| Crystal | Case | Functional | Remark | Adsorption energy penalty vs. the clean surface (positive = weaker binding) [eV] |
|---|---|---|---|---|
| CO adsorbed on Al-terminated RuAl(100) precovered with 11.2 CO per nm² | 1.07 nm² cell | optB88-vdW//rev-vdW-DF2 | the same calculation in rev-vdW-DF2 missed its lab check on clean surfaces; it binds differently on the clean surface | 0.76 |
| SiH2I2 adsorbed on Ni/Si-terminated NiSi(111) precovered with 1.7 CH2CHCH2 per nm² | 1.16 nm² cell | RPBE//rev-vdW-DF2 | the same calculation in rev-vdW-DF2 missed its lab check on clean surfaces; an adsorbed state may be short-lived; it may split as it lands; it binds differently on the clean surface | 0.10 |
| SiH3Cl on Si-precovered (11.8 nm⁻²), Si-terminated TaSi2(10-12) | periodic surface cell of 1.53 square nanometres | r2SCAN+rVV10//rev-vdW-DF2 | the same calculation in rev-vdW-DF2 missed its lab check on clean surfaces; it may split as it lands; it binds differently on the clean surface | 0.61 |
| (CH3)3CNH2(ads) on Rh(111) (1.9 CH3C5H4/nm² preadsorbed) | periodic surface cell of 1.57 square nanometres | optB88-vdW//rev-vdW-DF2 | the same calculation in rev-vdW-DF2 missed its lab check on clean surfaces; the clean surface's cell may differ in width | 0.12 |
| SiH3CH3 adsorbed on Ru/Si-terminated CsCl-type RuSi(110) precovered with 8.2 CH3 per nm² | periodic surface cell of 0.97 square nanometres | optB88-vdW//rev-vdW-DF2 | the same calculation in rev-vdW-DF2 missed its lab check on clean surfaces; the surface itself rearranges; the layer rearranges into a higher form than its reference, and a lower one may exist; it may split as it lands | 1.16 |
| Ru(CH2CHCHCH2)(PhEt) adsorbed on Ru(0001) precovered with 10.1 H per nm² | 1.59 nm² cell, PhEt: ethylbenzene | rev-vdW-DF2 | this method missed its lab check on clean surfaces; an adsorbate's ring lies on the surface, and has nearly left its metal; a bond is so stretched that an adsorbate may be little more than its pieces; the search may have missed a lower arrangement of the layer | 0.69 |
| MoO2Cl2 adsorbed on Mo(321) already carrying 5.4 Al adatoms per square nanometre | periodic surface cell of 1.11 square nanometres | rev-vdW-DF2 | this method missed its lab check on clean surfaces; it may split as it lands; an adsorbed state may be short-lived | 0.90 |
| MoBr4 adsorbed on Si-terminated tetragonal MoSi2(112) precovered with 7.3 H per nm² | 1.24 nm² cell | rev-vdW-DF2 | this method missed its lab check on clean surfaces; the surface itself rearranges; the layer rearranges into a higher form than its reference, and a lower one may exist; it may split as it lands | 1.12 |
| adsorbed SiHCl2 on a CoSi(100) surface terminated by cobalt and silicon and already carrying 2.6 acetylacetonate ligands per square nanometer | 1.56 nm² cell, acac: acetylacetonate | optB88-vdW//rev-vdW-DF2 | the same calculation in rev-vdW-DF2 missed its lab check on clean surfaces; the clean surface's cell may differ in width | 0.08 |
| AlI3* on Al-terminated θ-CuAl2(001) with 2.2 hfac/nm² | 1.83 nm² cell, hfac: hexafluoroacetylacetonate | r2SCAN+rVV10//rev-vdW-DF2 | the same calculation in rev-vdW-DF2 missed its lab check on clean surfaces; the surface itself rearranges; the layer rearranges into a higher form than its reference, and a lower one may exist; an adsorbed state may be short-lived; the layer has a lower arrangement that the search missed; the search may have missed a lower arrangement of the layer; the clean surface's cell may differ in width; it binds differently on the clean surface | 1.09 |
| SiH4 adsorbed on Si-terminated NbSi2(10-12) precovered with 6.5 Br per nm² | 1.53 nm² cell | r2SCAN+rVV10//rev-vdW-DF2 | the same calculation in rev-vdW-DF2 missed its lab check on clean surfaces; the surface itself rearranges; an adsorbed state may be short-lived; it binds differently on the clean surface | 0.70 |
| AlH3(N(CH3)3) adsorbed on Al/Sc-terminated Al3Sc(111) precovered with 2.5 (MeCp) per nm² | periodic surface cell of 2.03 square nanometres | rev-vdW-DF2 | this method missed its lab check on clean surfaces; the surface itself rearranges; the layer rearranges into a higher form than its reference, and a lower one may exist; it may split as it lands; an adsorbed state may be short-lived; may include a further rebuilding of the surface; the clean surface's cell may differ in width; it binds differently on the clean surface | 0.63 |